Computed values

ScCoNiSi<sub>2</sub> [I-4m2] by r2SCAN meta-GGA -> single-crystal elastic constant C11 251 GPa, single-crystal elastic constant C12 77.0 GPa, single-crystal elastic constant C13 118 GPa, single-crystal elastic constant C33 280 GPa, single-crystal elastic constant C44 91.9 GPa, single-crystal elastic constant C66 89.7 GPa